DFT results

Q: What does r²SCAN+rVV10 give for C20H24N4O8 [P-1]?
A: The electron band mass is 14.00 m0.

Q: What does r²SCAN+rVV10 give for AgBaCl6Rh [P312]?
A: The electron band mass is 3.30 m0.

Task: estimate the r²SCAN+U result for Li2Cr(CO3)(PO4) [P21].
Answer: electron band mass 18.00 m0

Q: What does r²SCAN give for Ag3AsCl2F6 [C2/m]?
A: The electron band mass is 0.51 m0.

Q: What does r²SCAN give for BaO8S2Zn [P-3]?
A: The electron band mass is 0.54 m0.

Q: What does r²SCAN+U give for Co2O24P6Ti3V [P1]?
A: The electron band mass is 23.00 m0.

Task: estimate the r²SCAN result for CuEuS2ScSe [Cmcm].
Answer: electron band mass 1.10 m0

Q: What does r²SCAN+rVV10 give for C10H14O4Pd [P21/c]?
A: The electron band mass is 24.00 m0.